DFT results

## sapphire (aluminium oxide), substitutional Au impurity at the Al site (AuAl), charge +1, spin 1/2, about C1 symmetry, nucleus: Au with 6 O at 1.97 to 2.16 Å, part of the defect and with the most spin
hybrid DFT (HSE06) results
remark: transition-metal guests' couplings missed their lab check; the orbital term is left out, and may be large
principal ¹⁹⁷Au hyperfine value (smallest in size): -67.3 MHz
principal ¹⁹⁷Au hyperfine value (middle in size): -124 MHz
principal ¹⁹⁷Au hyperfine value (largest in size): -126 MHz
core-polarization part of the isotropic ¹⁹⁷Au hyperfine coupling: -76.6 MHz